Simulation summary

We ran rev-vdW-DF2 on Ba₂SbVN₄ (space group P4mm) and found that its E_form is -0.56 eV per atom. We ran PET-OMat-S (machine-learned potential) on Hf₃Zr₃VBi₂ (space group P6̄2m) and found that its bulk modulus B0 is 95 GPa.